1. cubic TiNi₁₂In₂Ga₁₃(110) slab (space group F4̄3m): DFT-r2SCAN r2SCAN-calculated energy of nondissociative adsorption of CH₄ -0.28 eV